Simulation summary

Task: estimate the harmonic phonons in HSE06 (as a correction to r2SCAN's) result for perovskite praseodymium scandate (element: O).
Answer: 1D u_rms (O, 0 K, HSE06) 0.0566 Å and 1D u_rms (O, 298 K, HSE06) 0.08 Å

Task: estimate the harmonic phonons in HSE06 (as a correction to r2SCAN's) result for AcNbO4 (No. 88) (element: O).
Answer: 1D u_rms (O, 0 K, HSE06) 0.0611 Å and 1D u_rms (O, 298 K, HSE06) 0.100 Å

Q: What does harmonic phonons in HSE06 (as a correction to r2SCAN's) give for sodium orthoniobate (No. 217) (element: O)?
A: The 1D u_rms (O, 0 K, HSE06) is 0.0561 Å and the 1D u_rms (O, 298 K, HSE06) is 0.083 Å.